Simulation summary

1. amorphous InGaZnO4 with a low mass density of 5.53 g cm⁻³, O atom (bonded to 1 In, 1 Ga and 2 Zn; 2.71 Å from the defect) at an O vacancy holding one H (charge +1; as H on metal; the missing O was bonded to 1 Ga and 3 Zn; nearest metals Ga at 1.9 Å, Zn at 2.1 Å, Zn at 2.7 Å, Zn at 3.3 Å and Zn at 3.4 Å): r2SCAN (remark: not checked against measurements; a learned potential made the glass; without the cell's charged background, about 0.2 eV higher per unit of positive charge; with the core hole its sign may differ) O 1s binding energy shift without final-state effects, relative to the O average in the defect-free film 0.09 eV, initial-state O 1s core-level binding energy shift relative to the same atom in the defect-free structure 0.08 eV